Calculations on complex of one oxygen vacancy and 2 hydrogen atoms near the a-HfO2/a-In2O3 interface (2.0 Å into the amorphous HfO2 from interface 1) with HISS (remark: one site in one model; a lower structure may be missing; the passivant doesn't stay bonded at the defect; not checked against measurements) yield a binding energy against dissociation into 2 free H atoms (positive = bound), at E_F = E_V of amorphous In2O3 of 12.46 eV, a −ΔE for the capture of 2 free H atoms, E_F at midgap of a-In2O3 of 9.50 eV and an E_bind(2 H) referenced to free atoms, positive for binding, at E_F = E_C of a-In2O3 of 6.54 eV.
Calculations on HNEt2 adsorbed on bare Si(100), with buckled dimers (p(2×2)) (coverage 0.85 per nm², intact) with r²SCAN+rVV10 yield a shortest N(adsorbate)-Si(surface) bond length of 1.93 Å, a largest change in C–N bond distance upon adsorption of 0.055 Å, a largest change in C–H bond distance upon adsorption of -0.015 Å and a largest change in N–H bond distance upon adsorption of 0.010 Å.
With ωB97M-V//r²SCAN+rVV10, we obtain for tetrakis(dimethylamido)hafnium adsorbed on a full inhibitor layer of 2,2,6,6-tetramethyl-3,5-heptanedione (enol) (bound by Hthd + OH* → C11H19O2* + H2O; 1.4 per nm²) on a-SiO2 (4.1 OH/nm²) (1.45 nm² cell) (remark: not checked against measurements; one patch of a glass that a learned potential made; the reference layer relaxed to a lower form; the slab has a lower form) a molecular adsorption energy, E(surface + molecule) − E(surface) − E(molecule) of -1.02 eV.
Calculations on CH3NH* → CH3N* + H* on Si-terminated TiSi(210) (b < c < a) with RPBE//rev-vdW-DF2 (remark: not checked against measurements) yield a ΔE_rxn (species adsorbed separately) of -0.27 eV.
Calculations on a Hf atom (bonded to 5 O at 1.99 to 2.19 Å and 1 F at 2.02 Å; bonded to the added F; 3.6 Å into the monoclinic HfO2(010) from the electrode's outer plane) at interstitial F (2.6 Å into the monoclinic HfO2(010) from the electrode's outer plane) in a stack of (010)-oriented monoclinic HfO2 between two (001)-oriented TiN electrodes with O added at an areal density of 3.7 nm⁻² with PBEsol ΔSCF on r²SCAN geometries (remark: atoms' shifts narrowly missed their lab check; one small model of the interface; includes a wider rearrangement of the stack; the frozen core made Hf's shifts 21% too large in test molecules) yield a Hf 4f CLS vs. the same atom with the defect absent of -0.14 eV, a Hf 4f ΔBE, initial-state part (with defect minus without, same atom) of -0.35 eV and a core-hole screening contribution to the Hf 4f shift with respect to the same atom in the absence of the defect of 0.21 eV.
With LAK on r²SCAN geometries, we obtain for a Ga atom (bonded to 4 O; 3.47 Å from the defect) at interstitial H (charge +1; as a hydroxyl; nearest metals Zn at 2.6 Å, In at 2.6 Å, In at 2.8 Å, Zn at 2.8 Å and Ga at 3.0 Å) in amorphous InGaZnO_x (In/Ga/Zn molar ratio 1/1/2) (remark: such values missed their lab check; a learned potential made the glass; the sign means little, as η is near 1) a ⁷¹Ga quadrupolar coupling constant C_Q of -14.8 MHz.
With TASK on r²SCAN geometries, we obtain for the 3C polytype of SiC (F-43m) with germanium substituting for 3.7% of the carbon at a dopant density of 1.8×10²¹ cm⁻³ (periodic array of neutral dopants, at the undoped r2SCAN lattice, no spin-orbit coupling) (remark: not checked against measurements) a host-band free-carrier count per dopant of 0.00.
Calculations on Fe_i in monoclinic HfO2 (charge +2, spin 2, about Ci symmetry, nucleus: O with 4 Hf at 2.17 to 2.24 Å, 3.09 Å from the atom with the most spin, mean of 2 alike) with r²SCAN on HSE06 geometries yield an oxygen-17 quadrupole coupling constant (QCC) of -0.67 MHz and a Voronoi spin population of the atom of 0.002 electrons.